DFT results

solid Ru(C11H19Si)2 (C11H19Si has SMILES CC1(C)C=C[C-]([Si](C)(C)C)C=C1) (molecular crystal, P21/c symmetry, primitive-cell Z = 8, hypothetical structure with the Fe analogue as template) was studied in rev-vdW-DF2, where its Ru-C bond length (avg.) equals 2.206 Å, its shortest H···H contact between neighboring molecules equals 2.04 Å, its shortest non-bonded C...H distance between molecules equals 2.75 Å and its shortest C···C contact between neighboring molecules equals 3.56 Å.